Compound	Symmetry	Theory	Remark	Result
BeCuAgGeSe4	I-4, tetragonal	HISS	-	directional harmonic mean hole mass ⟨1/mh*⟩⁻¹ 0.327 m_0; ΔE_mix vs. I-42m BeCu2GeSe4 and I-42m BeAg2GeSe4 15.01 meV per atom
ZnCd2Al3Bi3Te3	Cm	r2SCAN meta-GGA	-	directional harmonic mean hole mass ⟨1/mh*⟩⁻¹ 0.078 m_0; Γ-point frequency of the computational cell's topmost phonon branch 297.1 1/cm; ΔE_mix vs. R3m CdAlBiTe and R3m ZnAlBiTe -0.992 meV per atom
Sc2InAl2GaN6	Pm, monoclinic	r2SCAN meta-GGA	doubtful	directional harmonic mean hole mass ⟨1/mh*⟩⁻¹ 0.593 m_0
Lu4Se3O4	Amm2, orthorhombic	r2SCAN meta-GGA	-	directional harmonic mean hole mass ⟨1/mh*⟩⁻¹ 0.158 m_0
ordered In2Se1.5S1.5	Cm, monoclinic	rVV10	-	directional harmonic mean hole mass ⟨1/mh*⟩⁻¹ 0.681 m_0; Γ-point frequency of the computational cell's topmost phonon branch 271.9 1/cm; ΔE_mix vs. Cm In2S3 and Cm In2Se3 6.244 meV per atom
Bi3InSe3Te3	R3m	r²SCAN+D3(BJ)	-	directional harmonic mean hole mass ⟨1/mh*⟩⁻¹ 0.843 m_0
MgBiSbF12	P1, triclinic	rVV10	doubtful: two programs disagree under rVV10	directional harmonic mean hole mass ⟨1/mh*⟩⁻¹ 6.564 m_0
Cs3K3BrCl2I3	Cm, monoclinic	GGA-PBEsol	doubtful	directional harmonic mean hole mass ⟨1/mh*⟩⁻¹ 1.463 m_0